gas-phase electron-impact dissociative ionization HfCl₂Br₂ + e⁻ → Br⁺ + HfCl₂Br + 2e⁻ / r²SCAN-D4//ωB97X-D3(BJ) (remark: not checked against measurements) / thermochemical threshold energy at 0 K 16.38 eV
gas-phase ion-pair formation e⁻ + AlMe2(dmp) → AlMe2⁻ + dmp⁺ (rearranged) + e⁻, dmp: 3-dimethylaminopropyl / r²SCAN-D4//ωB97X-D3(BJ) (remark: not checked against measurements) / thermochemical threshold energy at 0 K 8.49 eV
gas-phase dissociative electron attachment e⁻ + SiHMeCl → SiHMe⁻ + Cl / PBE0-D3(BJ)//ωB97X-D3(BJ) (remark: not checked against measurements) / thermochemical threshold energy at 0 K 3.10 eV
gas-phase dissociative ionization e⁻ + InMe2(CH2Ph) → InMe(CH2Ph) + CH3⁺ + 2 e⁻ / B2GP-PLYP-D3(BJ)//ωB97X-D3(BJ) (remark: not checked against measurements) / thermochemical threshold energy at 0 K 12.35 eV
the gas-phase dissociative ionization e⁻ + NF2Cl → NF2 + Cl⁺ + 2 e⁻ / ωB97M-V//ωB97X-D3(BJ) (remark: not checked against measurements) / thermochemical threshold energy at 0 K 14.49 eV
reaction Ru(C₄H₆)(CO)(g) + e⁻ → Ru(C₄H₆)(g) + CO⁺(g) + 2e⁻, ligand: butadiene / PBE0-D3(BJ)//ωB97X-D3(BJ) (remark: not checked against measurements) / thermochemical threshold energy at 0 K 16.41 eV
reaction CrCl₂(g) + e⁻ → CrCl⁺(g) + Cl(g) + 2e⁻ / r²SCAN-D4//ωB97X-D3(BJ) (remark: not checked against measurements) / thermochemical threshold energy at 0 K 12.29 eV
gas-phase electron-impact dissociative ionization AgCl + e⁻ → Ag⁺ + Cl + 2e⁻ / ωB97M-V//ωB97X-D3(BJ) (remark: not checked against measurements) / thermochemical threshold energy at 0 K 10.59 eV
HCNH⁻ + H fragmentation pathway of electron attachment to an isolated CH₂=NH molecule, parent molecule: methanimine / CCSD(T)//ωB97X-D3(BJ) (remark: not checked against measurements) / thermochemical threshold energy at 0 K 3.67 eV
gas-phase dissociative electron attachment e⁻ + InH2(NHtBu) → InH(NHtBu) + H⁻ / r²SCAN-D4//ωB97X-D3(BJ) (remark: not checked against measurements) / thermochemical threshold energy at 0 K 2.24 eV
gas-phase ion-pair formation e⁻ + BMe(OH) → B(OH)⁺ + CH3⁻ + e⁻ / B2GP-PLYP-D3(BJ)//ωB97X-D3(BJ) (remark: not checked against measurements) / thermochemical threshold energy at 0 K 11.97 eV
the gas-phase dissociative electron attachment e⁻ + Sn(OAc) → Sn + OAc⁻ / B2GP-PLYP-D3(BJ)//ωB97X-D3(BJ) (remark: not checked against measurements; an atom's spin-orbit lowering may be too small) / thermochemical threshold energy at 0 K 0.89 eV